Computed values

Q: What does r²SCAN give for La2MnNi9 [Cmmm, no. 65]?
A: The total magnetic moment per atom is 0.54 μB/atom.

Task: estimate the r²SCAN result for Cs2CuAlF6 [R-3m, no. 166].
Answer: atomic volume 15.9 Å³ per atom